Calculated properties

compound; theory; work of separation [J/m²]; work of adhesion (at most twice the metal's surface energy) [J/m²]; contact angle [degrees]; spacing [Å]
Cd(0001)–B-terminated ScB2(0001) interface; r2SCAN+rVV10; 2.17; 0.92; 0; 2.26